DFT results

the gas-phase reaction WF6(NH3) → WF6 + NH3; a collision-limit estimate on PBE0-D3(BJ) (remark: not checked against measurements); log₁₀ of the upper-bound high-pressure-limit rate coefficient in s⁻¹ at 200 °C 12.1; log₁₀ of the upper-bound high-pressure-limit rate coefficient in s⁻¹ at 300 °C 13.0